Within r²SCAN, orthorhombic PbGa₂S₄ (lead gallium sulfide) (Fddd) is found to have a Pb 6s electron count per atom (filled states) of 2.0, a band center ε_6s − E_VBM of occupied Pb states of -6.51 eV, a Pb 6p electron count per atom (filled states) of 1.3, a Ga 4s electron count per atom (filled states) of 0.9, a band center ε_4s − E_VBM of occupied Ga states of -7.11 eV and a Ga 4p electron count per atom (filled states) of 1.7. KAgSbBr5 (C2/c) was studied in r²SCAN+rVV10, where its Sb 5p electron count per atom (filled states) equals 2.1, its Br 4p electron count per atom (filled states) equals 5.5 and its band center ε_4p − E_VBM of occupied Br states equals -2.16 eV. Within r²SCAN+rVV10, triclinic C₄H₆CdClN₃O₃S (P1̄) is found to have a Cd 4d electron count per atom (filled states) of 10, a band center ε_4d − E_VBM of occupied Cd states of -5.95 eV, a C 2p electron count per atom (filled states) of 2.8, a band center ε_2p − E_VBM of occupied C states of -5.10 eV, an O 2p electron count per atom (filled states) of 4.9 and a band center ε_2p − E_VBM of occupied O states of -2.72 eV. Within r²SCAN, tetragonal Mg-Ti-Pd-In compound MgTiPdIn (P4mm) is found to have a Ti 3d electron count per atom (filled states) of 2.9, an occupied Ti 3d band center relative to the Fermi level of -1.68 eV, a Pd 4d electron count per atom (filled states) of 9.4, an occupied Pd 4d band center relative to the Fermi level of -3.68 eV, an In 5s electron count per atom (filled states) of 1.2 and an occupied In 5s band center relative to the Fermi level of -6.04 eV. Within r²SCAN+rVV10, rhombohedral K₂SnTa₆Br₁₈ (potassium tin tantalum bromide) (R3̄) is found to have a K 3p electron count per atom (filled states) of 6.0, a band center ε_3p − E_VBM of occupied K states of -14.33 eV, a Sn 5s electron count per atom (filled states) of 2.0, a band center ε_5s − E_VBM of occupied Sn states of -5.69 eV, a Sn 5p electron count per atom (filled states) of 1.4 and a Ta 5d electron count per atom (filled states) of 3.8. La8NiCu2 (C2/m) was studied in r²SCAN, where its Cu 3d electron count per atom (filled states) equals 9.6 and its occupied Cu 3d band center relative to the Fermi level equals -3.21 eV. hexagonal Ti₄PN₂S (P6̄m2) was studied in r²SCAN, where its S 3p electron count per atom (filled states) equals 4.6 and its occupied S 3p band center relative to the Fermi level equals -5.56 eV. monoclinic CrLi₄Po₃O₁₂ (P2) was studied in r²SCAN, where its Cr 3d electron count per atom (filled states) equals 3.9, its band center ε_3d − E_VBM of occupied Cr states equals -3.09 eV, its Po 6p electron count per atom (filled states) equals 1.4, its band center ε_6p − E_VBM of occupied Po states equals -5.29 eV, its O 2p electron count per atom (filled states) equals 5.0 and its band center ε_2p − E_VBM of occupied O states equals -2.91 eV. monoclinic Na₂BiNpSe₄ (sodium bismuth neptunium selenide) (P2/m) was studied in r²SCAN+rVV10, where its Se 4p electron count per atom (filled states) equals 4.8 and its band center ε_4p − E_VBM of occupied Se states equals -2.87 eV. Within r²SCAN, tetragonal Rh₂UO₆ (rhodium uranium oxide) (P4₂/mnm) is found to have a Rh 4d electron count per atom (filled states) of 7.2, a band center ε_4d − E_VBM of occupied Rh states of -2.91 eV, a U 6d electron count per atom (filled states) of 1.6, a band center ε_6d − E_VBM of occupied U states of -5.42 eV, a U 5f electron count per atom (filled states) of 2.5 and a band center ε_5f − E_VBM of occupied U states of -3.18 eV. Within r²SCAN+rVV10, orthorhombic SnZrSe₃S (Pmn2₁) is found to have a Zr 4d electron count per atom (filled states) of 2.5, a Sn 5s electron count per atom (filled states) of 1.2, a band center ε_5s − E_VBM of occupied Sn states of -7.76 eV, a Sn 5p electron count per atom (filled states) of 2.0, a Se 4p electron count per atom (filled states) of 4.5 and a band center ε_4p − E_VBM of occupied Se states of -2.14 eV. rhombohedral In₂SnBr₆ (indium tin bromide) (R3) was studied in r²SCAN+rVV10, where its Br 4p electron count per atom (filled states) equals 5.3 and its band center ε_4p − E_VBM of occupied Br states equals -2.18 eV. Within r²SCAN, WMo2PtN (P4/mmm) is found to have a W 5d electron count per atom (filled states) of 4.7, an occupied W 5d band center relative to the Fermi level of -3.19 eV, a Mo 4d electron count per atom (filled states) of 5.0, an occupied Mo 4d band center relative to the Fermi level of -2.94 eV, a Pt 5d electron count per atom (filled states) of 8.8 and an occupied Pt 5d band center relative to the Fermi level of -3.96 eV. hexagonal Sc₂Si (scandium silicide) (P6̄2m) was studied in r²SCAN, where its Sc 3d electron count per atom (filled states) equals 1.9, its occupied Sc 3d band center relative to the Fermi level equals -1.64 eV, its Si 3p electron count per atom (filled states) equals 3.5 and its occupied Si 3p band center relative to the Fermi level equals -2.45 eV. rhombohedral Ba₂GeIr₃O₁₂ (R3̄m) was studied in r²SCAN, where its Ir 5d electron count per atom (filled states) equals 6.2, its occupied Ir 5d band center relative to the Fermi level equals -4.44 eV, its O 2p electron count per atom (filled states) equals 4.9 and its occupied O 2p band center relative to the Fermi level equals -3.72 eV. tetragonal Nb₂CuLaO₇Cl (P4/mmm) was studied in r²SCAN+U, where its La 5d electron count per atom (filled states) equals 1.1, its band center ε_5d − E_VBM of occupied La states equals -3.06 eV, its La 4f electron count per atom (filled states) equals 0.2, its band center ε_4f − E_VBM of occupied La states equals -1.96 eV, its Cu 3d electron count per atom (filled states) equals 9.2 and its band center ε_3d − E_VBM of occupied Cu states equals -3.55 eV. Within r²SCAN, monoclinic TlKGeO₄ (P2₁/m) is found to have a K 3p electron count per atom (filled states) of 6.0, a band center ε_3p − E_VBM of occupied K states of -11.42 eV, a Tl 6s electron count per atom (filled states) of 0.8, a band center ε_6s − E_VBM of occupied Tl states of -5.04 eV, a Tl 6p electron count per atom (filled states) of 0.7 and a band center ε_6p − E_VBM of occupied Tl states of -2.66 eV. orthorhombic Ba₂LaZnSe₅ (barium lanthanum zinc selenide) (Cmc2₁) was studied in r²SCAN+rVV10, where its Ba 5p electron count per atom (filled states) equals 6.0, its band center ε_5p − E_VBM of occupied Ba states equals -12.33 eV, its La 5d electron count per atom (filled states) equals 1.8, its La 4f electron count per atom (filled states) equals 0.2, its band center ε_4f − E_VBM of occupied La states equals -1.13 eV and its Zn 3d electron count per atom (filled states) equals 10. anhydrous carnotite (VUKO₆) was studied in r²SCAN, where its K 3p electron count per atom (filled states) equals 6.0, its band center ε_3p − E_VBM of occupied K states equals -11.22 eV, its U 6d electron count per atom (filled states) equals 1.6, its band center ε_6d − E_VBM of occupied U states equals -3.24 eV, its U 5f electron count per atom (filled states) equals 2.6 and its band center ε_5f − E_VBM of occupied U states equals -1.69 eV. Within r²SCAN, Pb4Ti3TeO13 (R3m) is found to have a Pb 6s electron count per atom (filled states) of 1.8, a band center ε_6s − E_VBM of occupied Pb states of -5.55 eV, a Pb 6p electron count per atom (filled states) of 1.0, a band center ε_6p − E_VBM of occupied Pb states of -3.27 eV, a Ti 3d electron count per atom (filled states) of 1.9 and a band center ε_3d − E_VBM of occupied Ti states of -3.05 eV. Within r²SCAN, orthorhombic Mg-Ag-Zn compound MgAg₇Zn₅ (Imm2) is found to have an Ag 4d electron count per atom (filled states) of 9.9, an occupied Ag 4d band center relative to the Fermi level of -5.09 eV, a Zn 3d electron count per atom (filled states) of 10 and an occupied Zn 3d band center relative to the Fermi level of -7.78 eV. Within r²SCAN, orthorhombic ZnBiP₁₄ (zinc bismuth phosphide) (Pnma) is found to have a Zn 3d electron count per atom (filled states) of 10, an occupied Zn 3d band center relative to the Fermi level of -8.41 eV, a Bi 6s electron count per atom (filled states) of 1.9, an occupied Bi 6s band center relative to the Fermi level of -11.76 eV, a Bi 6p electron count per atom (filled states) of 2.7 and an occupied Bi 6p band center relative to the Fermi level of -4.24 eV. Within r²SCAN+rVV10, Na3PaU2Se6 (C2/m) is found to have a Pa 6d electron count per atom (filled states) of 2.5, a Pa 5f electron count per atom (filled states) of 1.8, an occupied Pa 5f band center relative to the Fermi level of -1.21 eV, a U 6d electron count per atom (filled states) of 2.3, a U 5f electron count per atom (filled states) of 3.0 and an occupied U 5f band center relative to the Fermi level of -1.00 eV. rhombohedral Nd₄Si₃S₁₂ (R3c) was studied in r²SCAN, where its Nd 5d electron count per atom (filled states) equals 1.7, its Si 3p electron count per atom (filled states) equals 2.2, its S 3p electron count per atom (filled states) equals 4.7 and its band center ε_3p − E_VBM of occupied S states equals -2.24 eV.